DFT results

| formula | space group | method | reflectance (450 nm) [%] | reflectance (550 nm) [%] | reflectance (633 nm) [%] | reflectance (650 nm) [%] |
|---|---|---|---|---|---|---|
| tetragonal intermetallic Ta₃Nb₄Ru | P4/mmm, #123 | r2SCAN | 52 | 60 | 64 | 65 |
| tetragonal ordered Ta₀.₅Nb₂.₅Ir | P4̄m2, #115 | r2SCAN | 62 | 64 | 65 | 65 |
| tetragonal intermetallic TiNi₂Ru | P4/mmm, #123 | r2SCAN | 65 | 65 | 65 | 65 |
| DyOs2 | P63/mmc | r2SCAN | 58 | 62 | 64 | 63 |
| tetragonal vanadium sulfide V₃S | P4₂/nbc, #133 | r2SCAN | 57 | 60 | 59 | 59 |
| tetragonal intermetallic Sc₄RuIn₃ | P4/mmm, #123 | r2SCAN | 50 | 52 | 52 | 52 |
| rhombohedral intermetallic Y₂Zn₁₇ | R3̄m, #166 | r2SCAN | 67 | 59 | 59 | 59 |
| cubic copper magnesium nickel oxide Cu₃MgNi₄O₁₂ | Im3̄, #204 | r2SCAN+U | 35 | 29 | 34 | 35 |
| tetragonal iron palladium telluride FePd₆Te | P4/mmm, #123 | r2SCAN | 63 | 63 | 65 | 64 |
| monoclinic intermetallic Y₂Ni₂Cu | C2/c, #15 | r2SCAN | 57 | 56 | 56 | 57 |
| tetragonal intermetallic EuFe₄Al₈ | I4/mmm, #139 | r2SCAN | 49 | 47 | 50 | 51 |
| orthorhombic zinc rhodium oxide ZnRh₃O₆ | Cmmm, #65 | r2SCAN | 34 | 24 | 21 | 24 |